First-principles data

At the r2SCAN+U level, Mn3CrO6 (Ia-3) shows a bulk modulus of 192 GPa.